Calculated properties

When B on Si's site next to interstitial F in 4H-SiC [P63mc] (4H polytype, charge -1, spin 1/2, on the quasi-cubic site of Si, about C1 symmetry, nucleus: C with 4 Si at 1.83 to 1.90 Å, 2.57 Å from the atom with the most spin) is calculated with HSE06 (remark: this charge is never the stable one), the isotropic ¹³C hyperfine coupling constant is 33.7 MHz, the b(¹³C) (where A∥ = a + 2b) is 3.37 MHz, the N↑ − N↓ in the atom's Voronoi cell is 0.034 electrons, the s-projected spin magnetization within the atom's PAW sphere is 0.005 electrons and the Np↑ − Np↓ in the atom's PAW sphere is 0.015 electrons.

When a substitutional magnesium dopant complexed with a substitutional aluminum dopant in cubic diamond (C) (charge +1, spin 1, about C3v symmetry, nucleus: C with 4 C at 1.51 to 1.55 Å, 1.51 Å from the atom with the most spin, mean of 6 alike) is calculated with HSE06, the isotropic ¹³C hyperfine coupling constant is -5.20 MHz, the b(¹³C) (where A∥ = a + 2b) is 1.48 MHz, the N↑ − N↓ in the atom's Voronoi cell is 0.011 electrons, the s-projected spin magnetization within the atom's PAW sphere is -0.001 electrons and the Np↑ − Np↓ in the atom's PAW sphere is 0.002 electrons.